Simulation summary

Calculations on In2Te (space group P-3m1) with r2SCAN+SOC (remark: doubtful) yield a D(E) averaged from about 0.4 eV below to about 0.4 eV above EF of 0.272 states/eV per atom.
Calculations on neutral interstitial As in SrRhAs (space group P63/mmc) (24-atom supercell, referenced to the pure elements) with HSE06 (remark: doubtful: it includes the strain energy of another functional's geometry) yield an E_f of -0.01 eV.
Calculations on MgSn3O4 (space group C2/m) with HSE06+D3 yield a mean layer spacing of 4.806 angstrom.
With r²SCAN, we obtain for In substituting for Ag (4-fold site) in Sr2Ag3ZnAl4 (space group C222) (1 in 9) a substitution energy of -0.27 eV.
With mBEEF, we obtain for Nb substituting for Ti (site 2 of 2) in Ti4GaC2Se (space group P-6m2) (1 in 16) a D(E) averaged from about 0.4 eV below to about 0.4 eV above EF of 0.324 states/eV per atom.
With HSE12s, we obtain for In2B2PAs3 (space group Cm) a theoretical Eg of 0.38 eV.
With r2SCAN+D3(BJ), we obtain for the (010) surface of Cu2V2O7 (space group Fdd2) (15.2 Å film) (remark: not the ground state) an E_vac − E_VBM of 6.88 eV.
Calculations on a (10-10) slab of Mg5Y (space group R32) (4.8 Å slab) with PBEsol yield a mean nearest-neighbour (NN) spacing of 3.031 angstrom, a distance between the top and bottom atomic planes of the slab of 4.786 angstrom and a shortest nearest-neighbor distance of 2.969 angstrom.
Calculations on a (100) slab of In4GaP5 (space group I-4m2) (4.1 Å slab) with HSE06 yield a mean nearest-neighbour (NN) spacing of 2.433 angstrom, a distance between the top and bottom atomic planes of the slab of 2.626 angstrom and a shortest nearest-neighbor distance of 2.290 angstrom.
With HSE06, we obtain for neutral Ta on the Mo site (site 3 of 3) in TaWMo6 (space group P4/mmm) (supercell size: 32 atoms) a D(E) averaged from about 0.4 eV below to about 0.4 eV above EF of 0.375 states/eV per atom.
Calculations on Mg12Zn2InGa3 (space group P-6) with HSE06 yield an E_f of -0.11 eV/atom.
With r²SCAN, we obtain for Sn3Ge6Si14P (space group P1) (distant dopant pair) (remark: doubtful) a pairwise interaction energy ΔE_int (positive = repulsive) of 0.685 eV.
Calculations on Mn2CoFe3 (space group P-3m1) with r2SCAN-L yield a total magnetic moment per atom of 1.87 μB/atom.
With PET-OMat-S (machine-learned potential), we obtain for a (11-20) slab of Al2C (space group P-3m1) (4.6 Å slab) a surface energy of 1.90 J/m2.
Calculations on a Ge dopant on a B site (site 2 of 2) in LiZnBO3 (space group P-1) (1/8 substitution) with optB88-vdW (remark: doubtful: it includes the strain energy of another functional's geometry) yield a substitution energy of 4.75 eV.
Calculations on Pt3NiAl5 (space group P3m1) with PBEsol yield a volume of 16.6 A^3/atom.
With r²SCAN, we obtain for Mg4ZnIn5 (space group P-1) a theoretical Eg of 0.00 eV.
With r²SCAN, we obtain for Cd4AlZn7S12 (space group P3m1) (middle dopant–dopant configuration) (remark: doubtful: the reference from which the result counts may be unsound) a pairwise interaction energy ΔE_int (positive = repulsive) of 0.118 eV.
When undoped Zn2GeO4 (willemite, R-3) is measured, the band gap is 4.6 eV. With HSE06, we obtain for a Sb dopant on a Ge site in willemite-type zinc germanate (1/6 substitution) a theoretical largest gap near EF of 3.204 eV and a theoretical electronic gap between occupied and empty levels of 0.000 eV.
Calculations on a (110) slab of Ni2AgCu5 (space group Pmm2) (6.2 Å slab) with GAM yield a D(E) averaged from about 0.2 eV below to about 0.2 eV above EF of 0.519 states/eV per atom.
Calculations on an Au dopant on a Fe site in FeRh6Pt (space group P4/mmm) (1/4 substitution) with PBEsol+DMFT yield a highest long-lived on-site d-electron moment in the paramagnetic (PM) phase of 2.491 Bohr magnetons and a largest instantaneous d-shell magnetic moment of 2.793 Bohr magnetons.
With r²SCAN, we obtain for Ge2C (space group P21) an a-axis length of 3.453 angstrom, a b lattice parameter of 5.780 angstrom and a c of 9.345 angstrom.
Calculations on Zr4N5 (space group I4/m) with r²SCAN yield an a-axis length of 7.261 angstrom, a c of 4.458 angstrom, a density ρ of 6.145 g/cm^3, a mean nearest-neighbour (NN) spacing of 2.188 angstrom and a shortest nearest-neighbor distance of 2.183 angstrom.
Calculations on a neutral B vacancy in CaPt6B2 (space group P-31m) (27-atom cell) with HSE06 yield a D(E) averaged from about 0.4 eV below to about 0.4 eV above EF of 0.283 states/eV per atom.
Calculations on Li3Zn5Ag6 (space group Amm2) with LDA (remark: doubtful: it includes the strain energy of another functional's geometry) yield an E_mix (ref. Li4Ag3 and Zn4Ag3, both I4/mmm) of -41.32 meV atom⁻¹.
Calculations on a Ni dopant on an Ag site in AgNCO (space group P21/m) (1/8 substitution) with HSE06 yield a theoretical electronic gap between occupied and empty levels of 3.099 eV, a total magnetization of the cell of 1 Bohr magnetons and a maximum spin magnetic moment on a single atom of 0.939 Bohr magnetons.
Calculations on a neutral Mg vacancy (next to 4 Mg and 12 Zn) in CaMg3Zn8 (space group Cm) (36-atom cell) with PBEsol yield a D(E) averaged from about 0.4 eV below to about 0.4 eV above EF of 0.316 states/eV per atom.
Calculations on a Fe dopant on a Mo site (next to 12 Al) in TiMo2Al8 (space group Cm) (1/10 substitution) with r²SCAN yield a D(E) averaged from about 0.4 eV below to about 0.4 eV above EF of 0.414 states/eV per atom, a spin polarization near the Fermi level of 0.51 %, a total magnetization of the cell of 2.252 Bohr magnetons and a maximum spin magnetic moment on a single atom of 2.334 Bohr magnetons.
Calculations on the (110) surface of Hf2RuZn (space group P4/mmm) (9.1 Å film) with PET-MAD-S 1.6 (machine-learned potential) yield a surface energy of 1.87 J/m2.
With AM05, we obtain for Ca2MnSbO6 (space group C2/m) (remark: not the ground state) a maximum spin magnetic moment on a single atom of 3.487 Bohr magnetons.
Calculations on a (001)-oriented film of Mg6Pt5Ag (thickness ≈ 14 Å, indexed as {101} in the underlying tetragonal cell, In substituted for the outermost Mg) with MS0 yield a work function φ of 4.50 eV.
Calculations on Ti substituting for Sc (8-fold site) in Sc3Zn2Ga (space group P-3m1) (1 in 18) with r²SCAN yield a D(E) averaged from about 0.4 eV below to about 0.4 eV above EF of 0.637 states/eV per atom.